Computed values

According to r²SCAN, a Ga atom (neighbours O at 1.83, 1.84 and 1.88 Å; nearest metal Zn at 2.97 Å; 1.6 Å from the defect) with the most spin in its sphere at an O vacancy (charge +1; the missing O was bonded to 2 Ga and 1 Zn; nearest metals Ga at 1.6 Å, Zn at 1.7 Å, Ga at 2.1 Å, Zn at 3.6 Å and Zn at 3.6 Å) in amorphous InGaZnO4 cooled from the melt at 3 K/ps (remark: a learned potential made the glass; this form is never the stable one in HSE06) has a s-orbital spin population in the atom's PAW sphere of 0.075 electrons, a spin-up minus spin-down p occupancy of the atom's PAW sphere of 0.102 electrons and an on-site d spin population (PAW sphere) of 0.009 electrons.